First-principles data

W-doped Cu(111)/bcc Ta(110) coincidence interface, most stable site, one solute atom per 0.78 nm², matched at 14:10 surface cells, rotated by 10.2°, Ta strained by 3.1% and -2.7%; r2SCAN (remark: an idealized interface, with no sites tried inside the Ta); minimum W-Cu distance from the solute: 2.55 Å; minimum W-Ta distance from the solute: 2.57 Å; Bader charge of solute W: 0.05 e; m_Hirshfeld of the W solute: 0.00 μ_B; volume of the Voronoi polyhedron around the W solute: 13.8 Å³